Computed values

At the PET-OMat-S (machine-learned potential) level, In3Ga5As8 (space group P3m1) shows a formation energy of -0.3 eV per atom. At the rVV10 level, Pb3Sn3Se4S2 (space group P1) shows a computed band gap of 0.6 eV. According to PBEsol+SOC, TaMnIrNi (space group Pmmm) (on the lattice of VMnIrNi) has a computed band gap of 0.0 eV. At the LDA+U level, gadolinium scandium oxide (space group Pnma) shows a magnetic moment of 1.4 μB per atom. According to DFT (r2SCAN), InGa2Sb3 (space group Cmc21) has a formation energy of -0.2 eV per atom. According to DFT (PBEsol), BaAuZn2 (space group R3m) (on the lattice of BaCuZn2) has a density of states within about 0.2 eV of the Fermi level of 0.549 states/eV per atom, a mean Fermi velocity of 5.690 10⁵ m/s, a Drude plasma energy (mean over directions) of 5.257 eV, a Drude plasma energy (in the basal plane) of 6.077 eV, a Drude plasma energy (along c) of 3.006 eV and a resistivity times mean free path, ρλ (mean over directions) of 13.49 10⁻¹⁶ Ω m². According to hybrid DFT (HSE06), Zn2Si2PAs3 (space group C2) (+3% biaxial strain in the (001) plane) has a computed smallest direct gap of 1.825 eV. At the DFT (r2SCAN) level, CdZn4Se5 (space group R3m) (-2.25% biaxial strain in the (0001) plane, other dimensions held) shows an energy relative to the unstrained cell of 11.35 meV/atom and a mean in-plane stress, positive in tension of -3.554 GPa. At the hybrid DFT (HSE06) level, PdAuZn (space group I4mm) (remark: without LO-TO splitting) shows a highest zone-center phonon of 184 cm⁻¹. According to hybrid DFT (HSE06), Co5IrNi3 (space group P31m) (remark: doubtful: the cell isn't fully relaxed) has a formation energy of -0.1 eV per atom. According to PBE0, Al4P3As (space group Amm2) has a computed smallest direct gap of 2.840 eV. At the DFT (r2SCAN) level, Ti3CoIr2Al6 (space group Cmmm) (at 20 GPa) shows a lattice constant a of 3.963 Å, a lattice constant b of 11.88 Å, a lattice constant c of 6.654 Å, a density of 7.938 g/cm³, a mean distance to the nearest neighbour of 2.506 Å and a shortest distance from Ir to its first shell of neighbours of 2.451 Å. At the DFT (r2SCAN) level, Mn4CP (space group I422) shows a volume of 11 Å³ per atom. At the DFT (r2SCAN) level, Sr2Ca2SbBiO (space group I4mm) (-1% uniaxial strain along [001]) shows a lowest optical phonon at the zone centre (negative if imaginary) of 65.74 cm⁻¹. According to DFT (PBEsol), SrAg2S2 (space group P-3m1) has an electron effective mass of 0.14 electron masses. At the hybrid DFT (HSE06) level, Ag2B2TeSe3 (space group C2) shows a computed band gap of 2.2 eV. According to SevenNet-0 (machine-learned potential), CdGeSe2 (space group P4/mmm) has an elastic constant C44 of 24.61 GPa, a Poisson's ratio (Hill average) of 0.265, a longitudinal speed of sound in a polycrystal of 4.064 km/s, a transverse speed of sound in a polycrystal of 2.297 km/s and an elastic Debye temperature of 266.8 K. According to SOGGA, Cd4S3Se (space group Pmm2) has a computed band gap of 0.8 eV. According to vdW-DF3-opt1, Mg3CdO4 (space group P-43m) has an elastic constant C44 of 61.44 GPa, a Poisson's ratio (Hill average) of 0.355, a longitudinal speed of sound in a polycrystal of 6.425 km/s, a transverse speed of sound in a polycrystal of 3.049 km/s and an elastic Debye temperature of 435.3 K. At the rVV10 level, Ga4TeS3H4 (space group P1) (remark: doubtful: the cell and its end members may not have kept one structure) shows an energy of mixing from GaSH and GaTeH in the P1 structure of 21.34 meV/atom. According to PET-OMat-S (machine-learned potential), CoPd2Si6 (space group P-3m1) (remark: doubtful: it relaxed to a cell whose proportions differ from the given one's by over 8%) has a shear modulus (Hill average) of 38.60 GPa, a Young's modulus (Hill average) of 105.7 GPa, an elastic constant C11 of 197.4 GPa, an elastic constant C12 of 106.2 GPa, an elastic constant C13 of 110.0 GPa and an elastic constant C33 of 166.8 GPa. According to DFT (PBEsol), SnGe3Se8 (space group P-4) has a lowest optical phonon at the zone centre (negative if imaginary) of 32.15 cm⁻¹, a mean electronic relative permittivity of 8.172, a mean lattice thermal conductivity at 300 K of 0.839 W/(m K), a lattice thermal conductivity across the c axis at 300 K of 0.804 W/(m K), a lattice thermal conductivity along the c axis at 300 K of 0.909 W/(m K) and a mean lattice thermal conductivity at 300 K with a single isotope of each element of 0.848 W/(m K). According to DFT (r2SCAN), AlB3N4 (space group P-4m2) (at 3 GPa) has a lattice constant a of 2.662 Å, a lattice constant c of 7.744 Å, a density of 3.492 g/cm³, a mean distance to the nearest neighbour of 1.621 Å, a shortest distance from B to its first shell of neighbours of 1.593 Å and a longest distance from B to its first shell of neighbours of 1.602 Å. According to ωB97X, Ba2CaSnTe4 (space group P2/m) has a computed band gap of 6.1 eV.